DFT results

Within HSE06, Nb on Mo's site beside N on S's site in free-standing monolayer 2H-MoS2 (remark: such sites, shapes and spins missed their lab check) is found to have a distance from the Nb atom to its nearest neighbour, N (charge 0) of 1.99 Å, a Bader charge of the Nb atom (charge 0) of 1.84 e, a distance from the N atom to its nearest neighbour, Mo (charge 0) of 1.97 Å, a Bader charge of the N atom (charge 0) of -1.18 e, a net spin moment (charge -1) of 1 μB and a distance from the Nb atom to its nearest neighbour, N (charge -1) of 2.02 Å.
Within r2SCAN, the Nb_Si defect in alpha-silicon nitride (substitutional on Wyckoff letter c (multiplicity 6), nitrogen coordination number 4, mean neighbour distance 1.74 Å) is found to have a distance from the Nb atom to its nearest neighbour, N (charge +1) of 1.92 Å, a displacement of the Nb atom from the lattice site (charge +1) of 0.10 Å, a distance from the Nb atom to its nearest neighbour, N (charge 0) of 1.96 Å, a displacement of the Nb atom from the lattice site (charge 0) of 0.15 Å, a distance from the Nb atom to its nearest neighbour, N (charge -1) of 2.00 Å and a displacement of the Nb atom from the lattice site (charge -1) of 0.29 Å.